Calculated properties

BiPt2Te3 [P-3m1] was studied in r2SCAN, where its magnetization M equals 0.00 Bohr magnetons per atom.
Within r2SCAN+rVV10, LaAs2 [P2_1/c] is found to have a magnetization M of 0.00 Bohr magnetons per atom.
BaNi5Ga3 [P4/mbm] was studied in r2SCAN, where its magnetization M equals 0.00 Bohr magnetons per atom.
ZnVO3F [C2/m] was studied in r2SCAN+rVV10, where its magnetization M equals 0.00 Bohr magnetons per atom.
SiO2 [I-43m] was studied in r2SCAN, where its magnetization M equals 0.00 Bohr magnetons per atom.
Within r2SCAN, VRhGa2 [Pmmn] is found to have a magnetization M of 0.00 Bohr magnetons per atom.
Within r2SCAN+rVV10, CsPtGa2 [R-3m] is found to have a magnetization M of 0.00 Bohr magnetons per atom.
Within r2SCAN, HfNb3O6 [R-3] is found to have a magnetization M of 0.00 Bohr magnetons per atom.
Within HSE06, HgHfO3 [P-1] is found to have a magnetization M of 0.00 Bohr magnetons per atom.
Within r2SCAN, MgSc2Se4 [P6_122] is found to have a magnetization M of 0.00 Bohr magnetons per atom.
Within r2SCAN, NaTi2(AsO4)3 [R-3] is found to have a magnetization M of 0.00 Bohr magnetons per atom.
Within r2SCAN, CsGaOF2 [Pbcm] is found to have a magnetization M of 0.00 Bohr magnetons per atom.
Ti6TaPd9 [P4mm] was studied in r2SCAN, where its magnetization M equals 0.00 Bohr magnetons per atom.
CaGd2MgAlSi3O11N [F222] was studied in r2SCAN (remark: the magnetic order is undecided), where its magnetization M equals 0.00 Bohr magnetons per atom.
Ba2FeS4 [Pnma] was studied in HSE06+D3, where its magnetization M equals 0.00 Bohr magnetons per atom.
GaTi2Nb3O13 [P2/m] was studied in r2SCAN, where its magnetization M equals 0.00 Bohr magnetons per atom.
Within r2SCAN+rVV10, Rb2VSe3 [C2/m] is found to have a magnetization M of 0.00 Bohr magnetons per atom.
Zr2In [P6_3/mmc] was studied in r2SCAN, where its magnetization M equals 0.00 Bohr magnetons per atom.
Within r2SCAN+rVV10, BaSr3O4 [Pm-3m] is found to have a magnetization M of 0.00 Bohr magnetons per atom.
Within r2SCAN+rVV10, Cs2Cu2TiSnO6 [P2_1/m] is found to have a magnetization M of 0.00 Bohr magnetons per atom.
LuAgS2 [P3m1] was studied in HSE06, where its magnetization M equals 0.00 Bohr magnetons per atom.
Within r2SCAN, Sr19O18(O2)2 [P4/mmm] (remark: the magnetic order is undecided) is found to have a magnetization M of 0.05 Bohr magnetons per atom.
Within r2SCAN+rVV10, Ra2CdO3 [Pnma] is found to have a magnetization M of 0.00 Bohr magnetons per atom.
BaSr2V2O8 [R-3m] was studied in r2SCAN, where its magnetization M equals 0.00 Bohr magnetons per atom.